We ran PBEsol on a cluster of 5 Ir atoms on Si(111) with each top Si atom bonded to one CH3 (lowest form found, unreacted with the surface) (remark: the same calculation in r2SCAN+rVV10 missed its lab check; may include a change of the surface itself; an atom lies within the surface; a much lower form counts as reacted only by a slightly stretched bond; includes the cost of raising sunken adatoms to the surface; rests on an intact structure that is metastable against reacting with the surface) and found that its energy released per atom when isolated adatoms aggregate into the cluster (positive if exothermic) is -2.07 eV and its detachment energy of one atom to an isolated adatom is -1.11 eV.